Calculated properties

Formula & Symmetry & Case & Theory & Basal-plane resistivity due to electron-phonon scattering at 300 K [uOhm cm] & ρ$_{ph}$(300 K) along c [uOhm cm] & λ & Electron mean free path (EMFP) at 300 K [nm] \\
\hline
Pt1 Ru2 & P$\bar{6}$2m & - & r2SCAN & 29.80 & 22.49 & 0.746 & 2.723 \\
As1 C2 In1 Mo4 & P$\bar{6}$m2 & on the lattice of V4InC2As & r2SCAN & 38.45 & 169.9 & 1.206 & 1.984 \\
Mg1 Sc4 Zn3 & R$\bar{3}$m & on the lattice of Sc4Zn3Al & r2SCAN & 33.97 & 32.03 & 0.282 & 5.181 \\
Ag1 Mg5 & R32 & - & PBEsol & 5.955 & 4.474 & 0.210 & 26.42 \\
B2 Ir2 La1 N1 & I4/mmm & - & r2SCAN & 17.84 & 17.20 & 0.296 & 16.36 \\
Cu1 Mg1 Pt1 Sc1 & P4mm & - & PBEsol & 15.11 & 13.78 & 0.408 & 6.903 \\
B2 Se1 Te1 Zr4 & P$\bar{6}$m2 & - & r2SCAN & 30.03 & 127.5 & 0.474 & 4.229 \\
HfAu2 & I4/mmm & - & PBEsol & 47.63 & 54.52 & 0.400 & 6.475 \\
Al1 Ca2 Ir2 Si1 & P4mm & - & r2SCAN & 27.32 & 29.20 & 0.240 & 8.042 \\
Cu1 Sr2 Zn1 & R3m & - & r2SCAN & 15.96 & 15.38 & 0.264 & 11.05 \\
Pd1 Sb3 Zr2 & P$\bar{4}$m2 & - & r2SCAN & 27.82 & 249.3 & 0.518 & 5.509 \\
Ge1 Ru5 Si4 & P4/mmm & - & PBEsol & 4.775 & 5.526 & 0.157 & 36.45 \\
RhZn2In & I-4m2 & - & r2SCAN & 22.59 & 31.59 & 0.493 & 5.820 \\
Ag1 Al5 Pd4 & P4/mmm & - & r2SCAN & 8.179 & 10.21 & 0.409 & 14.08 \\
Au4 Li1 Y1 & R3m & on the lattice of YPdAu4 & r2SCAN & 74.36 & 135.0 & 0.678 & 3.340 \\
Al1 Mg2 Ti1 & P4/mmm & on the lattice of Mg2TiSn & r2SCAN & 18.10 & 22.38 & 0.184 & 9.408 \\
Al2 C1 N1 Ta4 & P$\bar{3}$m1 & - & r2SCAN & 14.66 & 78.01 & 0.298 & 10.39 \\
YTe & P4/nmm & - & PBEsol & 23.94 & 64.17 & 0.447 & 6.198 \\
Ga1 Mg1 Pd2 & P6$_3$/mmc & - & r2SCAN & 8.013 & 17.30 & 0.364 & 11.59 \\
D022 VNi3 & I4/mmm & - & r2SCAN & 13.92 & 12.91 & 0.188 & 9.763 \\
Al3 Cu1 Ni1 Pt1 Zr3 & P$\bar{6}$ & - & r2SCAN & 101.7 & 27.00 & 0.302 & 5.548 \\
In1 Sn1 Ti6 & P$\bar{6}$m2 & on the lattice of Ti6InGe & r2SCAN & 125.3 & 48.96 & 0.470 & 2.951 \\
Al3 La3 Pd1 Si2 & P$\bar{6}$2m & - & r2SCAN & 117.5 & 134.5 & 0.814 & 2.775 \\
Rh3 Y1 Zr2 & P4/mmm & - & r2SCAN & 33.17 & 39.78 & 0.849 & 3.405 \\